First-principles data

We ran PBEsol on HSE06 geometries on Be on Al's site next to Be on Al's site in wurtzite AlN in P63mc (charge -1, spin 1/2, about Cs symmetry, nucleus: N with 1 Be at 1.73 Å and 3 Al at 1.88 to 1.90 Å, 3.29 Å from the atom with the most spin, mean of 2 alike) and found that its ¹⁴N Fermi contact hyperfine constant is 1.69 MHz, its axial part b of the ¹⁴N hyperfine interaction (A∥ = a_iso + 2b) is 1.33 MHz, its ¹⁴N quadrupole coupling constant e²qQ/h is -0.37 MHz and its net spin within the atom's Voronoi cell is 0.024 electrons.